DFT results

crystal & space group & method & result \\
\hline
Ge₂Au₂Te₅ & P3̄m1 & rev-vdW-DF2 & ρ 8.444 g cm⁻³; mean distance to the closest neighbouring atom 2.902 Å; lattice constant a 4.193 Å; c 15.20 Å; average distance from the Au site to its 6 nearest neighbors 2.884 Å \\
Zn₂PI & Cm & PBE & ρ 5.204 g cm⁻³; mean distance to the closest neighbouring atom 2.543 Å; lattice constant a 6.829 Å; lattice parameter b 3.903 Å; c 6.918 Å; angle between the a and c axes of the conventional cell 92.82 ° \\